Simulation summary

gas-phase reaction WF4(OH)2 → WF4(OH) + OH | CCSD(T)//PBE0-D3(BJ) (remark: not checked against measurements) | bond dissociation enthalpy (BDE) at 298 K: 372.5 kJ mol⁻¹
ZnO (P63mc) with Al on 2.78% of the Zn sites (1.2×10²¹ cm⁻³), periodic array of neutral dopants, at the undoped r2SCAN lattice, no spin-orbit coupling | r²SCAN (remark: not checked against measurements) | Fermi level referenced to the CBM in the charged, jellium-compensated undoped cell with as many conduction electrons: 1.222 eV
CHCO* → CHC* + O* on Ru(0001) precovered with 11.8 O/nm², supercell area of 1.02 nm² | r2SCAN+rVV10//rev-vdW-DF2 (remark: the same calculation in rev-vdW-DF2 missed its lab check on clean surfaces' barriers) | transition-state energy relative to the separately adsorbed products: 1.89 eV | TS energy shift, covered minus clean surface, gas-referenced: 2.54 eV
HCOOH* → CHOH* + O* on Mo(110) precovered with 6.2 O/nm², supercell area of 1.12 nm² | r2SCAN+rVV10//rev-vdW-DF2 (remark: not checked against measurements; the layer rearranges into a higher form than its reference, and a lower one may exist) | reaction energy for separately adsorbed reactants and products: -1.18 eV
aqueous-phase silicon–oxygen bond scission by HF<sub>2</sub>⁻ in silicon oxynitride modeled as the Si(OSiH<sub>3</sub>)<sub>2</sub>(NH<sub>2</sub>)-OSiH<sub>3</sub> cluster, extra explicit waters: 3, etchant: 1 M, mechanism: associative | r2SCAN-D4/SMD//B3LYP-D4 (remark: this method missed its lab check) | ΔG<sub>RC</sub> relative to isolated reactants (T = 25 °C): 33.5 kJ mol⁻¹ | ΔG(INT1, adduct) at 25 °C relative to separated reactants: -28.4 kJ mol⁻¹ | ΔG<sub>TS2</sub> relative to the free reactants (Si-F bond forming, T = 25 °C): 2.5 kJ mol⁻¹ | second-intermediate free energy referenced to the free reactants (adduct, 25 °C): -45.1 kJ mol⁻¹ | relative Gibbs energy of TS3 (Si-O scission, 25 °C, separated reactants = 0): 21.4 kJ mol⁻¹ | ΔG of the product complex vs. separated reactants (25 °C): -24.5 kJ mol⁻¹
clean Si(001)-(2×1) under +3.0% biaxial strain, reaction As (adatom) + Si (top layer) → As (top layer) + Si (adatom) (incorporation of an adatom), 2.51 nm² supercell | r2SCAN+rVV10 (remark: a bare dimer is flat rather than buckled in some state; on this stretched face a flat dimer may be lower) | mean bond length ⟨d(As–host)⟩ in the adatom configuration: 2.40 Å | d<sub>avg</sub>(As–host) for the bonds of top-layer As: 2.43 Å
gaseous SiCl(OH)3, name: chlorotrihydroxysilane | ωB97M-V//ωB97X-D3(BJ) | energy of the relaxed cation relative to the cation at the neutral geometry: -0.79 eV
amorphous indium gallium zinc oxide with an atomic ratio of In:Ga:Zn = 2:2:1, O atom (bonded to 1 In and 2 Ga at 1.80 to 2.10 Å), pristine, quenched model 1 | r²SCAN (remark: such values missed their lab check; a learned potential made the glass) | ¹⁷O quadrupolar coupling constant C_Q: 5.11 MHz | asymmetry parameter of the nuclear quadrupole interaction: 0.65